Simulation summary

transition-state theory on optB88-vdW//r2SCAN+rVV10 run on bare W(110), reaction Hf(NMe2)4 → Hf(NMe2)3* + NMe2* (Hf(NMe2)4 = tetrakis(dimethylamido)hafnium) at a full inhibitor layer of CF3C2H4SH (bound by CF3C2H4SH → C3H4SF3* + ½ H2; 6.1 per nm²), 1.48 nm² cell, gas at 10 Pa (remark: not checked against measurements; a surface atom is drawn up, over an unknown barrier; from a constrained structure, not a true saddle; the final products' energy is unknown; with estimated vibrations) finished: log10 of net reaction events per site per second at 150 °C, disregarding competing reactions = -113.1, log10 of net reaction events per site per second at 250 °C, disregarding competing reactions = -92.8, log10 of net reaction events per site per second at 350 °C, disregarding competing reactions = -79.0
transition-state theory on HSE06-D3(BJ)//r2SCAN+rVV10 run on amorphous HfO2 with 6.7 OH/nm², reaction O-H* + Hf(MeCp)2Me2 → O-Hf(MeCp)2Me* + CH4 (Hf(MeCp)2Me2 = dimethylbis(methylcyclopentadienyl)hafnium) at a full inhibitor layer of acetylacetone (enol) (bound by Hacac + OH* → C5H7O2* + H2O; 3.3 per nm²), 1.19 nm² supercell, gas pressure 10 Pa (remark: not checked against measurements; from a constrained structure, not a true saddle; one patch of a glass that a learned potential made; the final products' energy is unknown; with estimated vibrations) finished: log10 of net reaction events per site per second at 150 °C, disregarding competing reactions = -39.2, log10 of net reaction events per site per second at 250 °C, disregarding competing reactions = -32.3, log10 of net reaction events per site per second at 350 °C, disregarding competing reactions = -27.6
transition-state theory on optB88-vdW//r2SCAN+rVV10 run on clean Ru(0001) surface, reaction [C5H6O2]H* + Ru(acac)2(CO)2 → [C5H6O2]Ru(acac)(CO)2* + Hacac (Ru(acac)2(CO)2 = bis(acetylacetonato)dicarbonylruthenium) at a full inhibitor layer of acetylacetone (enol) (bound by Hacac → C5H7O2* + ½ H2; 2.5 per nm²), 1.57 nm² supercell, gas pressure 10 Pa (remark: not checked against measurements; an unconfirmed saddle; the separated products may be too high; with estimated vibrations) finished: log10 of net reaction events per site per second at 150 °C, disregarding competing reactions = -15.3, log10 of net reaction events per site per second at 250 °C, disregarding competing reactions = -13.0, log10 of net reaction events per site per second at 350 °C, disregarding competing reactions = -11.5
transition-state theory on r2SCAN+rVV10 run on amorphous Al2O3 with 7.2 F per nm², reaction [C6H6N]H* + Hf(NMe2)4 → [C6H6N]Hf(NMe2)3* + HNMe2 (Hf(NMe2)4 = tetrakis(dimethylamido)hafnium) at a full inhibitor layer of aniline (bound by aniline → aniline*; 0.9 per nm²), 1.11 nm² cell, gas at 10 Pa (remark: not checked against measurements; an unconfirmed saddle; one patch of a glass that a learned potential made; the slab has a lower form; with estimated vibrations) finished: log10 of net reaction events per site per second at 150 °C, disregarding competing reactions = 4.1, log10 of net reaction events per site per second at 250 °C, disregarding competing reactions = 4.0, log10 of net reaction events per site per second at 350 °C, disregarding competing reactions = 3.2
transition-state theory on r2SCAN+rVV10 run on clean TiN(100) surface, reaction Mo(MeCp)(CO)2(NO) → O* + C8H7MoNO2* (Mo(MeCp)(CO)2(NO) = dicarbonyl(methylcyclopentadienyl)(nitrosyl)molybdenum) at a full inhibitor layer of aniline (bound by aniline → C6H6N* + ½ H2; 4.5 per nm²), 1.78 nm² supercell, gas pressure 10 Pa (remark: not checked against measurements; from a constrained structure, not a true saddle; its electronic state is in doubt; the final products' energy is unknown; with estimated vibrations) finished: log10 of net reaction events per site per second at 150 °C, disregarding competing reactions = -38.5, log10 of net reaction events per site per second at 250 °C, disregarding competing reactions = -31.8, log10 of net reaction events per site per second at 350 °C, disregarding competing reactions = -27.3
transition-state theory on r2SCAN+rVV10 run on bare Cu(111), reaction Cu(dmap)2 → C10H23CuN2O2* + H* (by C-H scission; Cu(dmap)2 = bis(1-dimethylamino-2-propoxo)copper), 1.48 nm² cell, gas at 10 Pa (remark: this method missed its lab check on sticking probabilities; a lower, reacted state exists; assumes that the H is carried off; with estimated vibrations) finished: log10 of net reaction events per site per second at 150 °C, disregarding competing reactions = 0.6, log10 of net reaction events per site per second at 250 °C, disregarding competing reactions = 2.9, log10 of net reaction events per site per second at 350 °C, disregarding competing reactions = 4.0, log10 of net reaction events per site per second at 450 °C, disregarding competing reactions = 4.1
transition-state theory on HSE06-D3(BJ)//r2SCAN+rVV10 run on α-cristobalite SiO2(101) slab terminated by single silanols at a coverage of 4.9 nm⁻², reaction O-H* + Ru(tmm)(CO)3 → O-Ru(CO)3(tmm·H)* (Ru(tmm)(CO)3 = tricarbonyl(trimethylenemethane)ruthenium) at a full inhibitor layer of (dimethylamino)trimethylsilane (bound by SiMe3(NMe2) + H* → SiC3H9* + C2H7N; 2.5 per nm²), less one molecule per cell,, 1.63 nm² supercell, gas pressure 10 Pa (remark: not checked against measurements; the product can fall back, so it assumes a further step that takes 1 s; with estimated vibrations) finished: log10 of net reaction events per site per second at 150 °C, disregarding competing reactions = -8.9, log10 of net reaction events per site per second at 250 °C, disregarding competing reactions = -9.8, log10 of net reaction events per site per second at 350 °C, disregarding competing reactions = -10.5
transition-state theory on r2SCAN+rVV10 run on clean Co(0001) surface, reaction MoO2Cl2 → MoO2Cl* + Cl* at a full inhibitor layer of butylphosphonic acid (bound by BuPO3H2 → PC4H10O3* + ½ H2; 5.4 per nm²), 1.47 nm² supercell, gas pressure 10 Pa (remark: not checked against measurements; from a constrained structure, not a true saddle; the inhibitors move aside, over an unknown barrier; the product can fall back, so it assumes a further step that takes 1 s; the top may be a constrained point on the way into the layer; with estimated vibrations) finished: log10 of net reaction events per site per second at 250 °C, disregarding competing reactions = -26.7, log10 of net reaction events per site per second at 400 °C, disregarding competing reactions = -23.8, log10 of net reaction events per site per second at 550 °C, disregarding competing reactions = -21.8
transition-state theory on r2SCAN+rVV10 run on Mo(110) surface covered by half a monolayer of oxygen on triply coordinated sites in a (2×1) pattern, reaction Ru(EtCp)2 → C14H17Ru* + H* (by C-H scission, on the surface's metal atoms; Ru(EtCp)2 = bis(ethylcyclopentadienyl)ruthenium) at a full inhibitor layer of butanethiol (bound by BuSH → C4H9S* + ½ H2; 5.0 per nm²), less one molecule per cell,, 1.82 nm² supercell, gas pressure 10 Pa (remark: not checked against measurements; an unconfirmed saddle; assumes that the H is carried off; the reference layer relaxed to a lower form; with estimated vibrations) finished: log10 of net reaction events per site per second at 150 °C, disregarding competing reactions = -19.2, log10 of net reaction events per site per second at 250 °C, disregarding competing reactions = -15.7, log10 of net reaction events per site per second at 350 °C, disregarding competing reactions = -13.3
transition-state theory on r2SCAN+rVV10 run on OH-terminated disordered RuO2 layer on Ru(0001) at 3.8 OH/nm², modelling native ruthenium oxide, reaction O-[C3H9Si]* + Ru(EtCp)2 → O-Ru(EtCp)* + [C3H9Si]EtCp (Ru(EtCp)2 = bis(ethylcyclopentadienyl)ruthenium) at a full inhibitor layer of (dimethylamino)trimethylsilane (bound by SiMe3(NMe2) + H* → SiC3H9* + C2H7N; 2.5 per nm²), less one molecule per cell,, 1.57 nm² supercell, gas pressure 10 Pa (remark: not checked against measurements; a structure isn't fully relaxed; from a constrained structure, not a true saddle; one patch of a glass that a learned potential made; other bonds change too; the final products' energy is unknown; with estimated vibrations) finished: log10 of net reaction events per site per second at 150 °C, disregarding competing reactions = -34.9, log10 of net reaction events per site per second at 250 °C, disregarding competing reactions = -28.4, log10 of net reaction events per site per second at 350 °C, disregarding competing reactions = -24.0